Simulation summary

Within DFT-r2SCAN, Li₂ZnSi (lithium zinc silicide) (P6₃/mmc) is found to have a minimum zinc–silicon bond distance d_min of 2.42 Å and a shortest Li–Li distance of 2.73 Å.

Within r2SCAN+U, MnCrGeF6 (Cc) is found to have a ratio of bulk to shear moduli (K/G) of 1.63, a longitudinal sound velocity v_L of 2.78 km s⁻¹, a shear sound velocity of 1.61 km s⁻¹, a Debye-averaged speed of sound of 1.79 km s⁻¹, a Debye temperature T_D of 214 K and a κ_min of 0.54 W/(m·K).

Within r2SCAN+U shifted to the HSE06 gap, V₂MnBaLi₂O₈ (P3̄) is found to have a RI at 589 nm (polarization ⊥ c) of 2.09 and an index of refraction along c at a wavelength of 589 nm of 2.08.

InSbP₄O₁₄ (Pna2₁) was studied in DFT-r2SCAN, where its average atomic basin volume of indium from Bader analysis equals 11.3 Å³, its average atomic basin volume of antimony from Bader analysis equals 8.5 Å³, its average atomic basin volume of phosphorus from Bader analysis equals 2.8 Å³ and its average atomic basin volume of oxygen from Bader analysis equals 16.1 Å³.

Ca5Zn4Ge (P4/mmm) was studied in DFT-r2SCAN, where its unscreened free-electron (Drude) plasma energy equals 5.50 eV, its smallest principal value of unscreened ħω_p equals 4.46 eV, its lowest-energy plasmon equals 11.93 eV, its Q_LSP (−ε′/ε″) at 633 nm equals 0.56, its solar energy absorption of an opaque layer equals 30 % and its luminous transmittance of a 10 nm thick film equals 40 %.

Within DFT-r2SCAN, CaCu9Sn2 (P4/mbm) is found to have an unscreened free-electron (Drude) plasma energy of 3.65 eV, a smallest principal value of unscreened ħω_p of 3.24 eV, a lowest-energy plasmon of 12.91 eV, a Q_LSP (−ε′/ε″) at 633 nm of 0.30, a solar energy absorption of an opaque layer of 32 % and a luminous transmittance of a 10 nm thick film of 20 %.

C₃₂H₂₈Co₃N₆O₁₀ (P1̄) was studied in r2SCAN+rVV10, where its hull distance equals 164 meV/atom, its crystal binding energy relative to isolated atoms equals 5.18 eV/atom and its density equals 1.80 g/cm³.

YRuRh intermetallic (Imma) was studied in DFT-HSE06, where its theoretical bandgap equals 0.00 eV.

Within DFT-HSE06, C₅H₁₁KO₈S (P2₁) is found to have a theoretical bandgap of 7.15 eV.

Within DFT-HSE06, SnZn₃S₂F₆ (P3̄m1) is found to have a theoretical minimum direct energy gap of 4.70 eV, a theoretical energy gap including spin-orbit interaction of 4.54 eV and a theoretical SOC-corrected minimum direct gap of 4.70 eV.

Within DFT-r2SCAN, Zr₄NiGa₃ intermetallic (Pmm2) is found to have a number of electrons in occupied 4d states per Zr atom of 3.0, an occupied Zr 4d band centre relative to E_F of -1.63 eV, a number of electrons in occupied 3d states per Ni atom of 8.7, an occupied Ni 3d band centre relative to E_F of -2.30 eV, a number of electrons in occupied 4s states per Ga atom of 1.1 and an occupied Ga 4s band centre relative to E_F of -6.67 eV.

Within DFT-r2SCAN, Ba₈PdIn₂ intermetallic (C2/m) is found to have a mean Bader effective charge Q_B of Ba of 0.82 e, a mean Bader effective charge Q_B of Pd of -2.11 e and a mean Bader effective charge Q_B of In of -2.20 e.